First-principles data

the first transition state in the aqueous cleavage of the Si-H bond of Si(OSiH3)2(SiH3)-H (a cluster model of silicon's native oxide) by OH⁻ with N(CH3)4⁺, 3 further explicit waters, etchant at 1 mol/L, its parts already together, associative path; at this point: Si-O forms and H transfer
functional: B3LYP-D4/C-PCM
Si–H(leaving group) distance: 1.477 Å
absolute value of the imaginary frequency: 742 cm⁻¹
length of the partially formed Si-O bond: 2.645 Å
angle of the bond being formed to the leaving-group bond: 71 deg

protolytic elimination of H2 from SiH2Cl2 + PH3 to form PH2SiHCl2 in the gas phase
functional: ωB97X-D3(BJ)
internuclear separation of the reacting Si–H bond in the first reactant: 1.47 Å
Mayer bond order (MBO) of the reactive Si–H bond in the first reactant: 0.94
Hirshfeld partial charge on the Si atom of the first reactant: 0.35 e
length of the reacting H–P bond in the second reactant: 1.42 Å
MBO of the reacting H–P bond in reactant 2: 0.98